Calculated properties

Calculations on adsorbed N$_2$ on the iridium (111) surface already bearing 1.9 methylcyclopentadienyl groups per square nanometer (1.61 nm² surface supercell) with RPBE//rev-vdW-DF2 (remark: the same calculation in rev-vdW-DF2 missed its lab check on clean surfaces; the clean surface's cell may differ in width) yield a change in adsorption energy from the clean surface (positive if weaker) of 0.13 eV.

Calculations on CH$_3$ adsorbed on the (0001) face of ruthenium already covered with 1.9 cyclopentadienyl ligands per square nanometer (1.59 nm² surface supercell) with r²SCAN+rVV10//rev-vdW-DF2 (remark: the same calculation in rev-vdW-DF2 missed its lab check on clean surfaces; the clean surface's cell may differ in width) yield a change in adsorption energy from the clean surface (positive if weaker) of 0.17 eV.

With RPBE//rev-vdW-DF2, we obtain for SiHCl$_2$ on NiSi(111) (Ni/Si termination) precovered by 1,4-diisopropyl-1,4-diazabutadiene at 0.6 per nm² (1.54 nm² cell, iPr-dad: 1,4-diisopropyl-1,4-diazabutadiene) (remark: the same calculation in rev-vdW-DF2 missed its lab check on clean surfaces; the clean surface's cell may differ in width) a change in adsorption energy from the clean surface (positive if weaker) of -0.03 eV.

Calculations on Si$_2$Cl$_6$ on the N(CH$_3$)$_2$-modified Mo$_3$Si(110) slab (silicon termination, initial N(CH$_3$)$_2$ surface density 3.0 per nm²) (1.35 nm² surface supercell) with optB88-vdW//rev-vdW-DF2 (remark: the same calculation in rev-vdW-DF2 missed its lab check on clean surfaces; it binds differently on the clean surface) yield a change in adsorption energy from the clean surface (positive if weaker) of 0.09 eV.